Simulation summary

r²SCAN predicts that LaPd₂In₂ (P2₁/m, monoclinic) (element: In) has a main component Vzz of the indium EFG tensor of -10.23 10²¹ V/m², an In quadrupolar asymmetry parameter ηQ of 0.24, a ¹¹⁵In quadrupolar coupling constant CQ of 190.9 MHz and a ¹¹⁵In NQR frequency (±7/2 ↔ ±9/2) of 31.7 MHz.
r2SCAN+U predicts that La₁₅Cu₁₆InO₄₈ (R3, rhombohedral) (element: In) has a main component Vzz of the indium EFG tensor of 10.37 10²¹ V/m², an In quadrupolar asymmetry parameter ηQ of 0.00, a ¹¹⁵In quadrupolar coupling constant CQ of 193.6 MHz and a ¹¹⁵In NQR frequency (±7/2 ↔ ±9/2) of 32.3 MHz.